InAl₃As₂Sb₂ (11-20) in R3m, 4.3-Å-thick slab | LDA | computed Eg 1.61 eV
BaRhPt2Ga4 in R-3m | PBEsol | c33 109.8 GPa | c44 36.79 GPa | νH 0.329 | longitudinal sound speed in the polycrystalline material 3.692 km/s | vt (polycrystal) 1.862 km/s | Debye temperature ΘD from the average sound velocity 234.1 K